First-principles data

Compound  Space group  System  Functional  Remark  Result
Ba2LuIrO6  Fm-3m  neutral Ba vacancy, 30-atom cell  DFT (r2SCAN)  -  electronic density of states near the Fermi level (within about 0.4 eV) 0.204 states/eV per atom; spin polarization P close to the Fermi level -77.77 %; net μ_spin per cell 8 μB; maximum local spin moment 1.195 μB
AlPt₂  Fm3̄m, #225  substitutional palladium on the platinum site, 1 of 16 replaced  hybrid DFT (HSE06)  -  electronic density of states near the Fermi level (within about 0.4 eV) 0.225 states/eV per atom
N₅TaW₄  Cm, #8  substitutional antimony on the tungsten site (site 1 of 2), 1 of 12 replaced  SOGGA  -  electronic density of states near the Fermi level (within about 0.4 eV) 0.250 states/eV per atom
CuIrPdTi  F4̄3m, #216  substitutional nickel on the iridium site, 1 of 8 replaced  DFT (r2SCAN)  -  electronic density of states near the Fermi level (within about 0.4 eV) 0.423 states/eV per atom
FePt₁₄Ta  P4/mmm, #123  neutral carbon interstitial, 32-atom simulation cell  DFT (PBEsol)  -  electronic density of states near the Fermi level (within about 0.4 eV) 0.893 states/eV per atom; spin polarization P close to the Fermi level -4.53 %; net μ_spin per cell 8.639 μB; maximum local spin moment 3.266 μB
PtSeTe  C2/m, #12  -  HISS  -  electronic density of states near the Fermi level (within about 0.4 eV) 0.225 states/eV per atom
Ca3PdIn3Ge2  P31m  Al substituting for Ge, 1 in 6  DFT (r2SCAN)  -  electronic density of states near the Fermi level (within about 0.4 eV) 0.368 states/eV per atom
W5Mo7  C2/m  Mn substituting for W (next to 6 Mo and 2 W), 1 in 15  DFT (r2SCAN)  -  electronic density of states near the Fermi level (within about 0.4 eV) 0.516 states/eV per atom; spin polarization P close to the Fermi level 6.10 %; maximum local spin moment 3.388 μB
1T-TaS2  P-3m1  -  vdW-DF2  -  electronic density of states near the Fermi level (within about 0.4 eV) 0.576 states/eV per atom
C₄TaWZr₂  P2/m, #10  -  DFT (r2SCAN)  -  electronic density of states near the Fermi level (within about 0.4 eV) 0.290 states/eV per atom
Hf₂PdSi₂  Immm, #71  substitutional arsenic on the silicon site, 1 of 16 replaced  r2SCAN+SOC  -  electronic density of states near the Fermi level (within about 0.4 eV) 0.478 states/eV per atom
CoCrP2  P21/m  -  DFT (LDA)  -  electronic density of states near the Fermi level (within about 0.4 eV) 0.661 states/eV per atom
Ti3Co2Pd2As4  Pm  Ir substituting for Pd (10-fold site), 1 in 6  hybrid DFT (HSE06)  -  electronic density of states near the Fermi level (within about 0.4 eV) 0.348 states/eV per atom
CoHf₃Sb₂Zr₃  P6̄2m, #189  -  DFT (LDA)  -  electronic density of states near the Fermi level (within about 0.4 eV) 0.860 states/eV per atom
Ga₂HfZr₂  P4/mbm, #127  substitutional zinc on the gallium site, 1 of 12 replaced  DFT (r2SCAN)  -  electronic density of states near the Fermi level (within about 0.4 eV) 1.005 states/eV per atom
AlC₂Ta₂Zr  P6₃/mmc, #194  neutral vacant carbon site, 48-atom simulation cell  hybrid DFT (HSE06)  doubtful: the average over energy may be far from the value at the Fermi level itself, and can even change the other way  electronic density of states near the Fermi level (within about 0.4 eV) 0.227 states/eV per atom
Al₃MoTi₄  Cm, #8  neutral antisite molybdenum on the aluminum sublattice (next to 4 Al, 2 Mo and 6 Ti), 32-atom simulation cell  DFT (PBEsol)  -  electronic density of states near the Fermi level (within about 0.4 eV) 0.871 states/eV per atom
AlTa₈  I4/mmm, #139  neutral vacant tantalum site (next to 2 Al and 12 Ta), 27-atom simulation cell  DFT (PBEsol)  -  electronic density of states near the Fermi level (within about 0.4 eV) 1.018 states/eV per atom
Ag12Zn3Ga  P4/mmm  neutral Ag vacancy (site 1 of 5), 32-atom cell  r2SCAN+SOC  -  electronic density of states near the Fermi level (within about 0.4 eV) 0.271 states/eV per atom
CrNb₃  Fm3̄m, #225  neutral antisite niobium on the chromium sublattice, 32-atom simulation cell  LAK  -  electronic density of states near the Fermi level (within about 0.4 eV) 1.181 states/eV per atom
C₃Ge₂N₃Zr₈  P3̄m1, #164  neutral antisite germanium on the nitrogen sublattice (site 2 of 2), 48-atom simulation cell  HSE12s  -  electronic density of states near the Fermi level (within about 0.4 eV) 0.261 states/eV per atom
HfSeTe  P1  neutral Hf vacancy (site 1 of 5), 30-atom cell  DFT (LDA)  -  electronic density of states near the Fermi level (within about 0.4 eV) 0.293 states/eV per atom
Pt₂Se₂Y₇  Imm2, #44  neutral vacant platinum site, 33-atom simulation cell  DFT (r2SCAN)  -  electronic density of states near the Fermi level (within about 0.4 eV) 0.809 states/eV per atom
BiCa₄OPt  I4mm, #107  substitutional chlorine on the oxygen site, 1 of 5 replaced  DFT (PBEsol)  -  electronic density of states near the Fermi level (within about 0.4 eV) 0.337 states/eV per atom